Within r²SCAN, a water interstitial (H2O or 2 OH) in amorphous In-Ga-Zn oxide of atomic ratio In:Ga:Zn = 3:1:2 (at a site beside a void where it rests at charge 0 as two hydroxyls, with O bonded to Zn at 2.06 Å, In at 2.14 Å, and O bonded to Ga at 1.96 Å, In at 2.34 Å) (remark: a learned potential made the glass; not checked against measurements, and a related check on crystals missed; one site in one model) is found to have an energy of two hydroxyls relative to the intact molecule of -0.15 eV.

a water interstitial (H2O or 2 OH) in amorphous In-Ga-Zn oxide of atomic ratio In:Ga:Zn = 3:1:1 (at a site beside a void where it rests at charge 0 as two hydroxyls, with O bonded to In at 2.15 Å, In at 2.19 Å, In at 2.23 Å, and O bonded to Ga at 2.14 Å, In at 2.25 Å, In at 2.32 Å) was studied in HSE06 (relaxed in HSE06) (remark: a learned potential made the glass; not checked against measurements, and a related check on crystals missed; one site in one model), where its energy of two hydroxyls relative to the intact molecule equals -0.76 eV.

one added water molecule (whole or as two hydroxyls) in amorphous In-Ga oxide (In:Ga = 1:2) (at a site beside a void where it rests at charge 0 as two hydroxyls, with O bonded to Ga at 1.85 Å, Ga at 2.02 Å, and O bonded to Ga at 1.84 Å, Ga at 1.87 Å) was studied in HSE06 (relaxed in HSE06) (remark: a learned potential made the glass; not checked against measurements, and a related check on crystals missed; one site in one model), where its energy of two hydroxyls relative to the intact molecule equals -1.38 eV.

a water interstitial (H2O or 2 OH) in amorphous In-Ga-Zn oxide of atomic ratio In:Ga:Zn = 2:1:2 (at a site beside a void where it rests at charge 0 as two hydroxyls, with O bonded to Ga at 2.10 Å, Zn at 2.19 Å, In at 2.28 Å, and O bonded to Ga at 1.92 Å, Zn at 2.20 Å, In at 2.22 Å) was studied in DD-PBE0 (remark: a learned potential made the glass; not checked against measurements, and a related check on crystals missed; one site in one model), where its energy of two hydroxyls relative to the intact molecule equals 0.06 eV.

one added water molecule (whole or as two hydroxyls) in amorphous Ga-Zn oxide (Ga:Zn = 1:5) (at a site beside a void where it rests at charge 0 as two hydroxyls, with O bonded to Ga at 1.89 Å, Zn at 1.98 Å, and O bonded to Zn at 1.95 Å, Zn at 2.02 Å, Zn at 2.11 Å) was studied in HISS (remark: a learned potential made the glass; not checked against measurements, and a related check on crystals missed; one site in one model), where its energy of two hydroxyls relative to the intact molecule equals -1.60 eV.

a water interstitial (H2O or 2 OH) in amorphous In-Ga-Zn oxide of atomic ratio In:Ga:Zn = 1:4:1 (at a site beside a void where it rests at charge 0 as two hydroxyls, with O bonded to In at 2.10 Å, In at 2.20 Å, and O bonded to Zn at 1.97 Å, In at 2.16 Å) was studied in HSE06 (remark: a learned potential made the glass; not checked against measurements, and a related check on crystals missed; one site in one model), where its energy of two hydroxyls relative to the intact molecule equals -0.45 eV.

Within HSE06, a water interstitial (H2O or 2 OH) in amorphous In-Ga-Zn oxide of atomic ratio In:Ga:Zn = 1:2:1 (at a site beside a void where it rests at charge 0 as two hydroxyls, with O bonded to Ga at 1.92 Å, Ga at 2.03 Å, and O bonded to Ga at 1.92 Å, Ga at 2.03 Å) (remark: a learned potential made the glass; not checked against measurements, and a related check on crystals missed; one site in one model; includes a lasting rearrangement of the glass) is found to have an energy of two hydroxyls relative to the intact molecule of -0.45 eV.

one added water molecule (whole or as two hydroxyls) in amorphous Ga-Zn oxide (Ga:Zn = 5:1) (at a site beside a void where it rests at charge 0 as two hydroxyls, with O bonded to Ga at 1.91 Å, Zn at 2.08 Å, and O bonded to Ga at 1.95 Å, Zn at 2.08 Å, Ga at 2.09 Å) was studied in HSE06 (relaxed in HSE06) (remark: a learned potential made the glass; not checked against measurements, and a related check on crystals missed; one site in one model), where its energy of two hydroxyls relative to the intact molecule equals -0.39 eV.

one added water molecule (whole or as two hydroxyls) in amorphous In-Ga oxide (In:Ga = 1:1) (at a site beside a void where it rests at charge 0 as two hydroxyls, with O bonded to Ga at 1.86 Å, In at 2.05 Å, and O bonded to In at 2.12 Å, In at 2.17 Å) was studied in DD-PBE0 (remark: a learned potential made the glass; not checked against measurements, and a related check on crystals missed; one site in one model; includes a lasting rearrangement of the glass), where its energy of two hydroxyls relative to the intact molecule equals -0.55 eV.

Within HSE06, an extra H2O (molecular or dissociated to form two hydroxyls) in amorphous Ga₂O₃ (at a site beside a void where it rests at charge 0 as two hydroxyls, with O bonded to Ga at 1.93 Å, Ga at 2.07 Å, Ga at 2.23 Å, and O bonded to Ga at 1.98 Å, Ga at 2.05 Å) (remark: a learned potential made the glass; not checked against measurements, and a related check on crystals missed; one site in one model) is found to have an energy of two hydroxyls relative to the intact molecule of -0.25 eV.

a water interstitial (H2O or 2 OH) in amorphous In-Ga-Zn oxide of atomic ratio In:Ga:Zn = 5:1:6 (mean over sites beside voids) was studied in HSE06 (remark: a learned potential made the glass; not checked against measurements, and a related check on crystals missed), where its energy of two hydroxyls relative to the intact molecule equals -0.52 eV.

Within DD-PBE0, a water interstitial (H2O or 2 OH) in amorphous In-Ga-Zn oxide of atomic ratio In:Ga:Zn = 2:1:3 (at a site beside a void where it rests at charge 0 as two hydroxyls, with O bonded to Zn at 2.01 Å, In at 2.18 Å, In at 2.30 Å, and O bonded to Zn at 1.92 Å, In at 2.13 Å) (remark: a learned potential made the glass; not checked against measurements, and a related check on crystals missed; one site in one model) is found to have an energy of two hydroxyls relative to the intact molecule of -0.90 eV.

one extra H2O molecule (intact or dissociated into two OH groups) in a-InGaZnO₄ (cooling rate 270 K/ps) (at a site beside a void where it rests at charge 0 as two hydroxyls, with O bonded to Ga at 1.97 Å, In at 2.31 Å, In at 2.33 Å, and O bonded to Ga at 1.94 Å, In at 2.22 Å) was studied in HSE06 (relaxed in HSE06) (remark: a learned potential made the glass; not checked against measurements, and a related check on crystals missed; one site in one model), where its energy of two hydroxyls relative to the intact molecule equals -0.46 eV.

one added water molecule (whole or as two hydroxyls) in amorphous In-Zn oxide (In:Zn = 5:1) (at a site beside a void where it rests at charge 0 as two hydroxyls, with O bonded to In at 2.17 Å, In at 2.30 Å, In at 2.34 Å, and O bonded to In at 2.17 Å, In at 2.32 Å, In at 2.58 Å) was studied in DD-PBE0 (remark: a learned potential made the glass; not checked against measurements, and a related check on crystals missed; one site in one model), where its energy of two hydroxyls relative to the intact molecule equals -0.30 eV.

Within HISS, one added water molecule (whole or as two hydroxyls) in amorphous In-Ga-Zn oxide (In:Ga:Zn = 4:1:1) (at a site beside a void where it rests at charge 0 as two hydroxyls, with O bonded to Ga at 2.04 Å, In at 2.34 Å, In at 2.38 Å, and O bonded to In at 2.21 Å, In at 2.24 Å, In at 2.28 Å) (remark: a learned potential made the glass; not checked against measurements, and a related check on crystals missed; one site in one model) is found to have an energy of two hydroxyls relative to the intact molecule of -0.44 eV.

one added water molecule (whole or as two hydroxyls) in amorphous In-Ga-Zn oxide (In:Ga:Zn = 5:1:3) (at a site beside a void where it rests at charge 0 as two hydroxyls, with O bonded to Zn at 2.03 Å, In at 2.22 Å, In at 2.31 Å, and O bonded to In at 2.13 Å, In at 2.16 Å, In at 2.43 Å) was studied in r²SCAN (remark: a learned potential made the glass; not checked against measurements, and a related check on crystals missed; one site in one model), where its energy of two hydroxyls relative to the intact molecule equals -1.35 eV.